Calculated properties

Calculations on a carbon substitutional on nitrogen in tetragonal MoTaN (space group P4/nmm) (substitution level 1/8) with PBE yield a cell length a of 3.099 Å, a cell length c of 7.819 Å, a mean dopant-site bond length (CN = 6) of 2.193 Å and a volume change per atom of 0.360 %.
Calculations on the (112̄0) facet of rhombohedral PbSrF₄ (space group R3̄m) (8.4 Å thick film) with PET-MAD-S 1.6+D3(BJ) (machine-learned potential) yield a surface energy γ of 0.56 J/m².
Calculations on a platinum substitutional on cobalt in tetragonal NiCo₂S₄ (nickel cobalt sulfide) (space group I4₁/amd) (substitution level 1/8) with r²SCAN yield an electronic DOS in a window of about ±0.4 eV centered on the Fermi energy of 0.508 states/eV per atom.
Calculations on a 2D form of rhombohedral ordered TiCl₁.₅Br₁.₅ (space group R3) (2L) with PBE+D3(BJ) (remark: doubtful) yield a work function Φ of 5.19 eV.
With LDA, we obtain for Ge substituting for P in InGaPAs (space group R3m) (1 in 7) a ΔE_sub of 1.52 eV.
Calculations on a neutral hydrogen interstitial in orthorhombic calcium hydride (24 atoms per supercell) with PBEsol yield a net spin magnetization integrated over the cell of 1 μB and a maximum local spin moment of 0.051 μB.
Calculations on trigonal MgSnN₂ (magnesium tin nitride) (space group P3m1) with PBEsol (remark: doubtful) yield an elastic constant C44 of 48.24 GPa, a VRH Poisson's ratio of 0.300, a longitudinal sound speed in the polycrystalline material of 6.258 km s⁻¹, a polycrystalline transverse sound velocity of 3.345 km s⁻¹ and an elastic Debye temperature θD of 461.1 K.
With HSE06@PBE, we obtain for a neutral oxygen vacancy defect (4-fold site) in cubic Be₄TeO₇ (space group F4̄3m) (48 atoms per supercell) a calculated largest energy gap near the Fermi level of 2.345 eV and a calculated ε(lowest unoccupied) − ε(highest occupied) of 0.869 eV.
With rev-vdW-DF2, we obtain for As substituting for S (site 2 of 3) in WMoS3Te (space group P3m1) (1 in 12) a calculated largest energy gap near the Fermi level of 0.316 eV and a calculated ε(lowest unoccupied) − ε(highest occupied) of 0.000 eV.
With PBE+D3(BJ), we obtain for a neutral S vacancy in 2H-TaS2 (space group P63/mmc) (24-atom cell, S-rich) an E_form of 2.95 eV.
With PBE, we obtain for the (010) facet of Pt2Mo-type Ni₂V (8.9 Å thick film) an electronic DOS in a window of about ±0.2 eV centered on the Fermi energy of 1.345 states/eV per atom.
In the lab, Ni2GeO4 (Fd-3m) shows an ordered moment of 2.2 μB (cubic, for Ni, 4.2 K). With WC, we obtain for spinel nickel germanate a maximum local spin moment of 1.548 μB.